According to r2SCAN+D3(BJ)-ATM, KLiSn₂Br₆ (space group #146) has an E_f of -1.4 eV per atom.